Calculated properties

MgZnCd2Te2Se2 [Cm] was studied in DFT-HSE06 (remark: doubtful: it includes the strain energy of another functional's geometry), where its formation energy referenced to the Cm phases of MgZnCd2Te4 and MgZnCd2Se4 equals 28.38 meV per atom.